Simulation summary

Q: What does DFT-HSE06 give for BiLiS2 (R-3m) (wavelength: 248)?
A: The index of refraction at λ = 248 nm (HSE06) is 2.87 and the optical birefringence at a wavelength of 248 nm based on the HSE06 electronic structure is 0.725.

Task: estimate the DFT-HSE06 result for CoFe2P6 (P-1) (wavelength: 248).
Answer: index of refraction at λ = 248 nm (HSE06) 3.69 and optical birefringence at a wavelength of 248 nm based on the HSE06 electronic structure 0.422

Task: estimate the DFT-HSE06 result for PdO2 (palladium(IV) oxide) (Pnma) (wavelength: 248).
Answer: index of refraction at λ = 248 nm (HSE06) 2.98 and optical birefringence at a wavelength of 248 nm based on the HSE06 electronic structure 0.925

Task: estimate the DFT-HSE06 result for GeSe (germanium(II) selenide) (P6_3mc) (wavelength: 248).
Answer: index of refraction at λ = 248 nm (HSE06) 2.28 and optical birefringence at a wavelength of 248 nm based on the HSE06 electronic structure 0.365

Task: estimate the DFT-HSE06 result for Pb4CuSe4Br (P3m1) (wavelength: 248).
Answer: index of refraction at λ = 248 nm (HSE06) 1.48 and optical birefringence at a wavelength of 248 nm based on the HSE06 electronic structure 0.039

Q: What does DFT-HSE06 give for RbPd2Te3 (R-3m) (wavelength: 248)?
A: The index of refraction at λ = 248 nm (HSE06) is 2.07 and the optical birefringence at a wavelength of 248 nm based on the HSE06 electronic structure is 0.526.

Q: What does DFT-HSE06 give for TlBiS2 (thallium bismuth disulfide) (R-3m) (wavelength: 248)?
A: The index of refraction at λ = 248 nm (HSE06) is 1.59 and the optical birefringence at a wavelength of 248 nm based on the HSE06 electronic structure is 0.032.

Task: estimate the DFT-HSE06 result for Al5Sb3SiTe4Zn3 (Pm) (wavelength: 248).
Answer: index of refraction at λ = 248 nm (HSE06) 2.75 and optical birefringence at a wavelength of 248 nm based on the HSE06 electronic structure 0.232

Task: estimate the DFT-HSE06 result for LiS2Sb (R-3m) (wavelength: 248).
Answer: index of refraction at λ = 248 nm (HSE06) 2.95 and optical birefringence at a wavelength of 248 nm based on the HSE06 electronic structure 0.885